{"compound": "amorphous SiO2 with 4.1 F per nm²", "system": "ligand transfer F* + CCl4 → Cl* + CFCl3, which hands Cl to a top Si atom (originally bonded to 3 O and 1 F), 1.45 nm² cell", "method": "r²SCAN+rVV10", "remark": "one patch of a glass that a learned potential made; the saddle covers only part of the step; the saddle may be that of another motion; the surface is metastable, as it has a lower form", "net Bader charge on the reacting Si atom at the saddle point [e]": 3.32, "net Bader charge on the reacting F atom at the saddle point [e]": -0.88, "net Bader charge on the reacting C atom at the saddle point [e]": 0.53, "net Bader charge on the reacting Cl atom at the saddle point [e]": -0.79}